Calculated properties

CsRbMgSn (Amm2), neutral Mg-on-Sn antisite (site 1 of 2), 32-atom cell
functional: DD-r2SCANH
remark: doubtful
calculated widest DOS gap near the Fermi level EF: 0.667 eV
calculated highest occupied to lowest unoccupied eigenvalue gap: 0.667 eV

ordered Mg0.125Zn0.875O (C2), neutral vacant Zn site (Va_Zn) (site 3 of 4), calculated in a cell of 32 atoms
functional: HSE06
calculated widest DOS gap near the Fermi level EF: 1.892 eV
calculated highest occupied to lowest unoccupied eigenvalue gap: 0.251 eV
net magnetic moment of the simulation cell (spin only): 2 Bohr magnetons
highest spin moment of any atom: 0.591 Bohr magnetons

HfZn₂O₄ (Imma, No. 74), B on the Zn site (4-fold site), 1 of 8 replaced
functional: HSE06
calculated widest DOS gap near the Fermi level EF: 2.766 eV
calculated highest occupied to lowest unoccupied eigenvalue gap: 0.000 eV

ZrIBr2 (Amm2)
functional: r2SCAN+rVV10
calculated widest DOS gap near the Fermi level EF: 1.067 eV
calculated highest occupied to lowest unoccupied eigenvalue gap: 0.249 eV